Computed values

Crystal, Space group, System, Functional, Density of states within about 0.4 eV of the Fermi level [states/eV per atom]
Y₂C₃, I4̄3d, +1.5% biaxial strain in the (001) plane, LAK, 0.317